Calculated properties

MoH2(NH3)Cp2 adsorbed on Mo/N-terminated β-Mo2N(001) | rev-vdW-DF2 (remark: an adsorbate's ring lies on the surface, and has nearly left its metal) | Mo-N bond length within the adsorbate: 2.28 Å